Computed values

| compound | symmetry | system | functional | remark | result |
|---|---|---|---|---|---|
| monoclinic Al12As9SbP2 | Pm, #6 | neutral Al-site vacancy (V_Al) (site 6 of 9), 24-atom supercell | LAK | doubtful: the moment doesn't fit the electron count, so bands are partly filled on this k-mesh | net spin moment of the cell 1.335 μB; largest spin moment on one atom 0.282 μB |
| perovskite KNiF3 | - | - | DFT (PBEsol) | - | net magnetic moment 0.40 μB per atom |
| Cd4S2SeTe | P3m1 | Ga substituting for Cd (next to 1 S and 3 Se), 1 in 16 | DFT (PBEsol) | - | substitution energy 0.62 eV |
| ScInN2 | P3m1 | - | PW91 | - | mean electron effective mass 0.20 electron masses |
| monoclinic TiSiN2O | P2_1, #4 | - | SevenNet-l3i5 (machine-learned potential) | - | volume 14.4 Å³ per atom |
| trigonal K9Te3H2F | P-3m1, #164 | Sb-on-Te substitution (Sb_Te) (site 2 of 2), 1 in every 6 substituted | WC | - | net spin moment of the cell 1 μB; largest spin moment on one atom 0.695 μB |
| orthorhombic Zr2TiSnN4Cl4 | Fmm2, #42 | free-standing 2D crystal, 2-layer-thick film | PBE+D3(BJ) | - | electron affinity 5.27 eV |
| 1T-CoTe2 | - | free-standing 2D crystal, 1-layer | DFT-LDA | - | density of states within about 0.2 eV of the Fermi level 0.652 states/eV per atom |
| orthorhombic ordered Sn0.5Ge0.5O2 | Pmn2_1, #31 | - | rigid-ion Morse (force field) | - | volume 10.6 Å³ per atom |
| MnP-type NiSi(001) surface | - | slab thickness = 8.3 Å | r2SCAN meta-GGA | - | surface energy 2.07 J/m² |
| Cd2SnSe3 | P-3m1 | neutral Sn interstitial, 24-atom cell, from the pure elements | PET-OMat-S (machine-learned potential) | - | formation energy 1.93 eV |
| monoclinic PdNiSi2 | P2_1/m, #11 | neutral Ni antisite on the Si site (Ni_Si) (6-fold site), supercell size: 32 atoms, reference: pure elements | PET-OMat-S (machine-learned potential) | - | formation energy 1.25 eV |